DFT results

AlN₄Zr₆ (space group Cmcm) | r²SCAN | unscreened intraband plasma energy 3.04 eV | minimum unscreened plasma energy over polarizations 2.31 eV | energy of the lowest plasmon mode 15.54 eV | quasi-static Q_LSPR (−ε_1/ε_2) at 633 nm 0.24 | solar absorptivity of the opaque material 43 % | T_lum (film thickness 10 nm) 30 %
ThZn₂ (space group P6/mmm) | r²SCAN | partial DOS of Th 6d states at E_F per eV and Th atom 1.77 | partial DOS of Th 5f states at E_F per eV and Th atom 0.41 | partial DOS of Zn 3d states at E_F per eV and Zn atom 0.022
La₆S₂Se₃Sn (space group C2/m) | r²SCAN+rVV10 | ħω_p 3.13 eV | r.m.s. Fermi speed 4.83 ×10⁵ m/s | interconnect figure of merit ρλ 25.7 ×10⁻¹⁶ Ω m² | lowest plasma frequency ω_p 2.79 eV | maximum plasma energy ħω_p 3.48 eV | ρλ along the most favorable axis 21.1 ×10⁻¹⁶ Ω m²
Sr2Pt2Cu (space group Immm) | r²SCAN | partial DOS of Sr 4d states at E_F per eV and Sr atom 0.24 | partial DOS of Pt 5d states at E_F per eV and Pt atom 0.17 | partial DOS of Cu 3d states at E_F per eV and Cu atom 0.11
Ag₃KP₂Rb₂ (space group R3̄m) | r²SCAN+rVV10 | magnitude of C_Q(K) 1.46 MHz | highest pure quadrupole resonance frequency of potassium 0.728 MHz | principal EFG component V_zz at the Ag site -21.7 ×10²¹ V/m² | electric field gradient asymmetry η at the silver nucleus 0.17 | principal EFG component V_zz at the P site 0.67 ×10²¹ V/m² | electric field gradient asymmetry η at the phosphorus nucleus 0.00
ordered PtIn₀.₅Al₀.₅ (space group P6₃/mmc) | r²SCAN | mean atoms-in-molecules (AIM) charge on Pt -1.50 e | mean atoms-in-molecules (AIM) charge on In 0.92 e | mean atoms-in-molecules (AIM) charge on Al 2.08 e
C₂H₆ONCl (space group P2₁/m) | r²SCAN+rVV10 shifted to the HSE06 gap | optical absorption edge at 1 μm⁻¹ (direct transitions only) 5.92 eV | calculated E_onset − E_g 0.16 eV | optical absorption edge at 10 μm⁻¹ (direct transitions only) 5.95 eV | absorption coefficient at 589 nm from direct transitions 0.00 per μm | theoretical maximum power conversion efficiency of a 0.5 μm thick solar cell from direct absorption 0.0 %
Sc6MgHf (space group P4/mmm) | r²SCAN | shear modulus 31.6 GPa | modulus of elasticity 80.1 GPa | Poisson's ratio ν 0.27 | ρ_calc 4.05 g cm⁻³ | bulk modulus B 57.2 GPa | universal anisotropic index 1.6